DFT results

We ran transition-state theory on optB88-vdW//r2SCAN+rVV10 on aniline adsorbed on α-cristobalite SiO2(101) with a surface Si-H density of 4.9 nm⁻² (cell footprint 1.63 nm²) (remark: not checked against measurements) and found that its log10 of the rate constant of molecular desorption in s⁻¹ (150 °C) is 11.0, its log10 of the rate constant of molecular desorption in s⁻¹ (250 °C) is 12.1 and its log10 of the rate constant of molecular desorption in s⁻¹ (350 °C) is 12.8.

We ran transition-state theory on rev-vdW-DF2//r2SCAN+rVV10 on tetrakis(dimethylamido)hafnium adsorbed on a full inhibitor layer of acetylacetone (enol) (bound by Hacac → C5H7O2* + ½ H2; 3.3 per nm²) on clean molybdenum (110) surface (cell footprint 1.54 nm²) (remark: not checked against measurements; with estimated vibrations) and found that its log10 of the rate constant of molecular desorption in s⁻¹ (150 °C) is 12.9.

When tetrakis(tert-butoxo)hafnium adsorbed on a full inhibitor layer of acetylacetone (enol) (bound by Hacac + OH* → C5H7O2* + H2O; 3.3 per nm²) on a-HfO2 with a surface OH coverage of 6.7 per nm² (cell footprint 1.19 nm²) is calculated with transition-state theory on rev-vdW-DF2//r2SCAN+rVV10 (remark: not checked against measurements; crowded by its periodic images; one patch of a glass that a learned potential made; with estimated vibrations), the log10 of the rate constant of molecular desorption in s⁻¹ (150 °C) is 11.5.

We ran transition-state theory on optB88-vdW//r2SCAN+rVV10 on tetrakis(dimethylamido)hafnium adsorbed on a full inhibitor layer of acetic acid (bound by AcOH + OH* → C2H3O2* + H2O; 3.9 per nm²) on a-Ta2O5 with a surface OH coverage of 4.7 per nm² (cell footprint 1.27 nm²) (remark: not checked against measurements; one patch of a glass that a learned potential made; the slab has a lower form; with estimated vibrations) and found that its log10 of the rate constant of molecular desorption in s⁻¹ (150 °C) is 10.2 and its log10 of the rate constant of molecular desorption in s⁻¹ (250 °C) is 12.8.

We ran transition-state theory on r2SCAN+rVV10 on MoO2Cl2 adsorbed on a full inhibitor layer of chlorotrimethylsilane (bound by SiMe3Cl + H* → SiC3H9* + HCl; 2.7 per nm²) on amorphous Al2O3 with 7.2 OH per nm² (1.11 nm² cell) (remark: not checked against measurements; one patch of a glass that a learned potential made; the slab has a lower form; with estimated vibrations) and found that its log10 of the rate constant of molecular desorption in s⁻¹ (250 °C) is 12.4.

We ran transition-state theory on optB88-vdW//r2SCAN+rVV10 on tetrakis(tert-butoxo)hafnium adsorbed on a full inhibitor layer of acetic acid (bound by AcOH → C2H3O2* + ½ H2; 7.6 per nm²) on bare Ru(0001) (1.57 nm² cell) (remark: not checked against measurements; with estimated vibrations) and found that its log10 of the rate constant of molecular desorption in s⁻¹ (150 °C) is 10.1 and its log10 of the rate constant of molecular desorption in s⁻¹ (250 °C) is 12.1.

We ran transition-state theory on optB88-vdW//r2SCAN+rVV10 on (cyclopentadienyl)tris(dimethylamido)hafnium adsorbed on a full inhibitor layer of trichloro(propyl)silane (bound by Si(nPr)Cl3 → SiC3H7* + 3 Cl*; 1.3 per nm²) on bare W(110) (1.48 nm² cell) (remark: not checked against measurements; the inhibitors move aside, over an unknown barrier; with estimated vibrations) and found that its log10 of the rate constant of molecular desorption in s⁻¹ (150 °C) is 9.5 and its log10 of the rate constant of molecular desorption in s⁻¹ (250 °C) is 12.3.

When GeH4 adsorbed on H-capped silicon (100)-(2×1) surface, one H on each atom of the dimers (cell footprint 1.18 nm²) is calculated with transition-state theory on ωB97M-V//r2SCAN+rVV10 (remark: not checked against measurements), the log10 of the rate constant of molecular desorption in s⁻¹ (150 °C) is 12.3, the log10 of the rate constant of molecular desorption in s⁻¹ (250 °C) is 12.6, the log10 of the rate constant of molecular desorption in s⁻¹ (350 °C) is 12.9 and the log10 of the rate constant of molecular desorption in s⁻¹ (450 °C) is 13.0.